Crystal	Space group	System	Method	Result
Y2FeCoGe4	C2	+1.5% biaxial strain in the (001) plane	DFT-PBEsol	D(E) averaged from about 0.4 eV below to about 0.4 eV above EF 0.730 states/eV per atom; strain energy 3.600 meV atom⁻¹; average in-plane stress (σxx + σyy)/2 (tensile > 0) 2.247 GPa
rhombohedral As10Te3	R-3m	at 3 GPa	r²SCAN+D3(BJ)	D(E) averaged from about 0.4 eV below to about 0.4 eV above EF 0.204 states/eV per atom
hexagonal Ta3ReS8	P-6m2	+3% biaxial strain in the (0001) plane	r²SCAN+D3(BJ)	D(E) averaged from about 0.4 eV below to about 0.4 eV above EF 0.586 states/eV per atom; strain energy 28.48 meV atom⁻¹; average in-plane stress (σxx + σyy)/2 (tensile > 0) 7.726 GPa
Ti2Co5NiAl4	I4/mmm	-	OFR2	D(E) averaged from about 0.4 eV below to about 0.4 eV above EF 0.687 states/eV per atom
monoclinic PbSn2HgSe4	P2/m	-	TM	D(E) averaged from about 0.4 eV below to about 0.4 eV above EF 0.289 states/eV per atom
orthorhombic Ru2In3Pb	Pmmm	-	DFT-HSE06	D(E) averaged from about 0.4 eV below to about 0.4 eV above EF 0.429 states/eV per atom
orthorhombic Ag2CuSbSe4	Amm2	-	DFT-PBEsol	D(E) averaged from about 0.4 eV below to about 0.4 eV above EF 0.522 states/eV per atom; energy relative to the I-42m ordering 20.58 meV atom⁻¹
tetragonal W2MnPtNi2	P4mm	+1.6% biaxial strain in the (100) plane, other dimensions held	DFT-r2SCAN	D(E) averaged from about 0.4 eV below to about 0.4 eV above EF 0.780 states/eV per atom; maximum local spin moment 3.528 Bohr magnetons